[r2SCAN-D4//PBE0-D3(BJ)] gas-phase reaction AlEt2Cl → AlEt2 + Cl (remark: not checked against measurements): bond dissociation enthalpy at 298 K = 505.3 kJ/mol
[r2SCAN-D4//PBE0-D3(BJ)] the gas-phase reaction AlCl2(OtBu) → AlCl2 + OtBu (remark: not checked against measurements): bond dissociation enthalpy at 298 K = 451.1 kJ/mol
[CCSD(T)//PBE0-D3(BJ)] gas-phase reaction ZnHBr → ZnH + Br: bond dissociation enthalpy at 298 K = 406.0 kJ/mol
[r2SCAN-D4//PBE0-D3(BJ)] gas-phase reaction GeCp2 → GeCp + Cp (remark: not checked against measurements): bond dissociation enthalpy at 298 K = 258.2 kJ/mol
[PBE0-D3(BJ)] gas-phase reaction GaMe2 → GaMe + Me (remark: not checked against measurements): bond dissociation enthalpy at 298 K = 144.2 kJ/mol, ΔS of reaction at T = 298 K and p = 1 bar = 123 J/(mol K)
[ωB97M-V//PBE0-D3(BJ)] the gas-phase reaction NbCl5(NH3) → NbCl5 + NH3 (remark: not checked against measurements): bond dissociation enthalpy at 298 K = 107.3 kJ/mol, Gibbs energy change on reaction at 298 K and 1 bar = 73 kJ/mol, Gibbs energy change on reaction at 500 K and 1 bar = 49 kJ/mol, Gibbs energy change on reaction at 700 K and 1 bar = 26 kJ/mol
[ωB97M-V//PBE0-D3(BJ)] gas-phase reaction ScCp2(tBu) → ScCp2 + tBu (remark: not checked against measurements): bond dissociation enthalpy at 298 K = 199.8 kJ/mol, Gibbs energy change on reaction at 298 K and 1 bar = 133 kJ/mol, Gibbs energy change on reaction at 500 K and 1 bar = 90 kJ/mol, Gibbs energy change on reaction at 700 K and 1 bar = 47 kJ/mol
[ωB97M-V//PBE0-D3(BJ)] gas-phase reaction Sb(OiPr)3 → Sb(OiPr)2 + OiPr (remark: not checked against measurements): bond dissociation enthalpy at 298 K = 324.4 kJ/mol, Gibbs energy change on reaction at 298 K and 1 bar = 266 kJ/mol, Gibbs energy change on reaction at 500 K and 1 bar = 224 kJ/mol, Gibbs energy change on reaction at 700 K and 1 bar = 183 kJ/mol